Calculated properties

Formula & Case & Functional & Result \\
\hline
second intermediate in the aqueous cleavage of the Ge-Ge bond of Ge(OGeH3)3-GeH3 (a cluster model of germanium under its native oxide) by HF & 3 further explicit waters, etchant at 1 mol/L, associative path; at this point: with the bond broken and a new group on the center & B3LYP-D4/C-PCM & length of the Ge–Ge bond to the leaving group 4.482 Å; new Ge–F bond length 1.768 Å; new bond–leaving group bond angle 163 degrees \\
intermediate in the aqueous cleavage of the Ge-Ge bond of GeH(OH)2-GeH3 (a cluster model of germanium) by water (helped by H3PO4) & 3 further explicit waters, etchant at 1 mol/L, direct path with no adduct; at this point: with the bond broken and a new group on the center & B3LYP-D4/C-PCM & length of the Ge–Ge bond to the leaving group 4.163 Å \\